Simulation summary

At the r2SCAN+rVV10 level, the band of the bend of OH bonded to Si (mixed with the motion of the slab's own bonds; Si-O stretch of OH bonded to Si; the lower in wavenumber of 2 such; 2 modes per cell) at the reacting site before the step O-HfCl3* + MeNH2 → O-HfCl2(NHMe)* + HCl (earlier: HfCl4 binds at O-H and loses Cl as HCl) on α-cristobalite SiO2(101) with 4.9 single silanols per nm² (1.6 nm² cell) (remark: such values missed their lab check in r2SCAN+rVV10; less sure, as it couples to atoms that were held) shows an intensity-weighted average harmonic wavenumber of 863 cm⁻¹.